First-principles data

| Compound | Symmetry | System | Method | Remark | Result | measured |
|---|---|---|---|---|---|---|
| CaMnO₆Ru | No. 149 | for T = 300 K | r2SCAN+U | - | median group velocity of heat-carrying phonons along the direction of highest thermal conductivity 2.6 km s⁻¹; median phonon lifetime (heat-carrying modes, κ_max direction) 5.6 ps | - |
| CN₂Pb | No. 62 | hole transport | r2SCAN+SOC | - | maximum power factor divided by relaxation time at room temperature 32 ×10¹⁰ W/(m K² s); maximum power factor divided by relaxation time at 600 K 66 ×10¹⁰ W/(m K² s); maximum power factor divided by relaxation time at 900 K 92 ×10¹⁰ W/(m K² s) | - |
| CuPd₇ | No. 225 | - | r2SCAN meta-GGA | - | √⟨u²⟩ per Cartesian component for Pd at 298 K 0.077 angstrom; √⟨u²⟩ per Cartesian component for Cu at 298 K 0.092 angstrom | - |
| AlAuHf | No. 216 | - | r2SCAN meta-GGA | - | Hf-projected mean phonon frequency 131 cm^-1; Au-projected mean phonon frequency 119 cm^-1; Al-projected mean phonon frequency 266 cm^-1 | - |
| BrH₃Li₄O₃ | No. 11 | - | r2SCAN meta-GGA | - | static k value 5 | - |
| rorisite (CaClF) | No. 129 | - | r2SCAN meta-GGA | - | Fröhlich coupling constant α for electrons 3.59; electron polaron binding energy 163 meV; e⁻ polaron eff. mass 1.5 m0; Fröhlich α (holes) 12.8; mean polar LO phonon energy 43 meV | - |
| Ruddlesden–Popper NaO₄PrTi | - | - | HSE06 hybrid DFT | - | high-frequency dielectric constant 3.92; refractive index (RI) 1.98; double refraction 0.069; reflectance in the transparent region below the gap 0.108; electronic polarizability αe 10.7 Å³ per formula unit | - |
| monoclinic LiO₃V | - | - | r2SCAN meta-GGA | - | hull distance 0.0 meV/atom; cohesion energy 5.48 eV/atom; calculated density 3.03 g/cc | density 3.0005 g/cm³ (monoclinic) |
| Cr₂Te₄Zn | No. 227 | - | HSE06 hybrid DFT | - | high-frequency dielectric constant 11.5; refractive index (RI) 3.40; double refraction 0.000; reflectance in the transparent region below the gap 0.297; electronic polarizability αe 33.9 Å³ per formula unit | - |
| Al₂GeO₇Sr₂ | No. 4 | - | r2SCAN meta-GGA | signs depend on the cell's orientation | second harmonic generation (SHG) coefficient d22 0.35 pm/V; second harmonic generation (SHG) coefficient d14 0.24 pm/V; second harmonic generation (SHG) coefficient d23 -0.23 pm/V; second harmonic generation (SHG) coefficient d16 0.13 pm/V | - |
| CaO₈P₂V | No. 12 | - | r2SCAN+U and HSE06 | - | high-frequency dielectric constant 3.38; refractive index (RI) 1.84; double refraction 0.156; reflectance in the transparent region below the gap 0.087; electronic polarizability αe 15.1 Å³ per formula unit; highest longitudinal-optic (LO) polar mode frequency 1221 cm^-1 | - |
| Ca₄O₉Ta₂ | No. 14 | - | r2SCAN meta-GGA | - | mean on-site interatomic force constant (IFC) for Ca 139 N/m; mean on-site interatomic force constant (IFC) for Ta 518 N/m; mean on-site interatomic force constant (IFC) for O 201 N/m | - |